First-principles data

At the PBEsol level, VNbO5 [Cm] ((010)-plane biaxial strain: +2.4%) shows a strain perpendicular to the (010) plane of -1.610 %. According to PBEsol, CuV2O6 (copper(II) metavanadate) [P-1] ((010)-plane biaxial strain: +1.5%) (remark: doubtful) has a strain perpendicular to the (010) plane of 0.051 %.